non-crystalline SiO<sub>2</sub> with 4.1 surface OH groups per square nanometer, reaction O-H* + RuCp2 → O-Ru(C5H5)* + CpH (RuCp2 = bis(cyclopentadienyl)ruthenium) at a full inhibitor layer of butylphosphonic acid (bound by BuPO3H2 + OH* → PC4H10O3* + H2O; 3.4 per nm²), 1.45 nm² surface unit cell, gas-phase pressure of 10 Pa | transition-state theory on optB88-vdW//r²SCAN+rVV10 (remark: not checked against measurements; a structure isn't fully relaxed; from a constrained structure, not a true saddle; one patch of a glass that a learned potential made; the final products' energy is unknown; the slab has a lower form; with estimated vibrations) | log10 of net reaction events per site per second at 150 °C, disregarding competing reactions: -69.0 | log10 of net reaction events per site per second at 250 °C, disregarding competing reactions: -55.9 | log10 of net reaction events per site per second at 350 °C, disregarding competing reactions: -47.1
amorphous Si3N4 with 4.3 NH2 and 4.3 NH per nm², reaction C4H7O2* + H* → C3H8 + CO2* at a full inhibitor layer of butanoic acid (bound by nPrCOOH + NH2* → C4H7O2* + NH3; 4.3 per nm²), 1.16 nm² cell | transition-state theory on r²SCAN+rVV10 (remark: this method missed its lab check on layers' densities and losses; its edge-sharing tetrahedra may be unusually reactive; one patch of a glass that a learned potential made; the loss may only thin the layer; the slab has a lower form) | log10 of net reaction events per site per second at 150 °C, disregarding competing reactions: -28.3 | log10 of net reaction events per site per second at 250 °C, disregarding competing reactions: -20.3 | log10 of net reaction events per site per second at 350 °C, disregarding competing reactions: -14.9 | log10 of net reaction events per site per second at 450 °C, disregarding competing reactions: -11.0
non-crystalline HfO<sub>2</sub> with 6.7 surface OH groups per square nanometer, reaction O-[C6H11]* + HfCl4 → O-HfCl3* + [C6H11]Cl at a full inhibitor layer of 3-hexyne (bound by hexyne + H* → C6H11*; 2.5 per nm²), 1.19 nm² surface unit cell, gas-phase pressure of 10 Pa | transition-state theory on optB88-vdW//r²SCAN+rVV10 (remark: not checked against measurements; from a constrained structure, not a true saddle; one patch of a glass that a learned potential made; the separated products may be too high; with estimated vibrations) | log10 of net reaction events per site per second at 150 °C, disregarding competing reactions: -9.8 | log10 of net reaction events per site per second at 250 °C, disregarding competing reactions: -5.8 | log10 of net reaction events per site per second at 350 °C, disregarding competing reactions: -4.8
amorphous Al2O3 with 7.2 OH per nm², reaction O-H* + MoO2Cl2 → O-MoO2Cl* + HCl at a full inhibitor layer of phenol (bound by phenol + OH* → C6H5O* + H2O; 3.6 per nm²), less one molecule per cell,, 1.11 nm² cell, gas at 10 Pa | transition-state theory on HSE06-D3(BJ)//r²SCAN+rVV10 (remark: not checked against measurements; one patch of a glass that a learned potential made; the slab has a lower form; with estimated vibrations) | log10 of net reaction events per site per second at 250 °C, disregarding competing reactions: -0.1 | log10 of net reaction events per site per second at 400 °C, disregarding competing reactions: -0.3 | log10 of net reaction events per site per second at 550 °C, disregarding competing reactions: -0.4
bare Ru(0001), reaction HfCl4 → HfCl3* + Cl* at a full inhibitor layer of N,N-dimethylaniline (bound by PhNMe2 → C8H10N* + ½ H2; 1.9 per nm²), 1.57 nm² cell, gas at 10 Pa | transition-state theory on optB88-vdW//r²SCAN+rVV10 (remark: not checked against measurements; from a constrained structure, not a true saddle; the inhibitors move aside, over an unknown barrier; the product can fall back, so it assumes a further step that takes 1 s; the top may be a constrained point on the way into the layer; with estimated vibrations) | log10 of net reaction events per site per second at 150 °C, disregarding competing reactions: -13.1 | log10 of net reaction events per site per second at 250 °C, disregarding competing reactions: -13.2 | log10 of net reaction events per site per second at 350 °C, disregarding competing reactions: -13.1
clean tungsten (110) surface, reaction Zr(NMe2)4 → C8H23N4Zr* + H* (by C-H scission; Zr(NMe2)4 = tetrakis(dimethylamido)zirconium) at a full inhibitor layer of butanethiol (bound by BuSH → C4H9* + S* + ½ H2; 2.7 per nm²), less one molecule per cell,, 1.48 nm² surface unit cell, gas-phase pressure of 10 Pa | transition-state theory on rev-vdW-DF2//r²SCAN+rVV10 (remark: not checked against measurements; assumes that the H is carried off; from a constrained structure, not a true saddle; its electronic state is in doubt; other bonds change too; the top may be a constrained point on the way into the layer; with estimated vibrations) | log10 of net reaction events per site per second at 150 °C, disregarding competing reactions: 2.4 | log10 of net reaction events per site per second at 250 °C, disregarding competing reactions: 0.6 | log10 of net reaction events per site per second at 350 °C, disregarding competing reactions: -0.6